First-principles data

r²SCAN gives Sr32Se31 (space group Pm-3m) a formation enthalpy of -2.33 eV per atom.

r²SCAN gives sellaite (MgF$_{2}$) a formation enthalpy of -3.83 eV per atom. As measured, it has a formation enthalpy of -1124.2 kJ/mol (sellaite, 298.15 K).

r²SCAN gives NaLi$_{2}$BO$_{3}$ (space group No. 11) a formation enthalpy of -2.32 eV per atom.

r²SCAN gives MnCo$_{4}$Al$_{5}$ (space group No. 166) a formation enthalpy of -0.45 eV per atom.

r2SCAN+rVV10 predicts that VAlSi30C32 (space group P-43m) has a formation enthalpy of -0.28 eV per atom.

r²SCAN predicts that Fe$_{7}$Al (space group No. 139) has a formation enthalpy of -0.10 eV per atom.

r²SCAN predicts that CaCu$_{31}$ (space group No. 221) (spin-unpolarized) has a formation enthalpy of 0.04 eV per atom.

r2SCAN+U predicts that Ba$_{2}$ThN$_{2}$ (space group No. 166) has a formation enthalpy of -1.08 eV per atom.

r²SCAN gives SrGa2SiO6 (space group P21/c) a formation enthalpy of -2.65 eV per atom.

r²SCAN predicts that Hf$_{2}$Ta$_{2}$AlC$_{3}$ (space group No. 194) has a formation enthalpy of -0.84 eV per atom.

r²SCAN predicts that CsV4O10 (space group C2/m) has a formation enthalpy of -2.55 eV per atom.

r²SCAN gives Mo$_{6}$Ni$_{6}$C (space group No. 227) a formation enthalpy of -0.08 eV per atom.